DFT results

DFT (r2SCAN) run on Li4NiN2 [Immm] finished: density = 2.21 g/cm³, cohesive energy = 3.35 eV/atom
TASK run on anticotunnite lithium sulphide finished: theoretical excess of the least direct gap over the band gap in TASK = 0.22 eV
DFT (r2SCAN) run on OsB2 [R-3m] finished: net moment = 0.00 μB/atom
hybrid DFT (HSE06) run on AgBe3AlTe5 [P1] finished: volume = 25.4 Å³/atom